| Crystal | Space group | Case | Theory | Shortest Au–N separation, defect charge +4 [Å] | Au off-site displacement, q = +4 [Å] | Shortest Au–N separation, defect charge +3 [Å] | Au off-site displacement, q = +3 [Å] | Shortest Au–N separation, defect charge -1 [Å] | Au off-site displacement, q = -1 [Å] |
|---|---|---|---|---|---|---|---|---|---|
| monoclinic Al3YN4 | Cm | Au_Al, an ordered alloy, on the 2a site with 4 N neighbours at a mean 1.96 Å | hybrid DFT (HSE06) | 2.05 | 0.67 | 2.08 | 0.65 | 2.11 | 0.63 |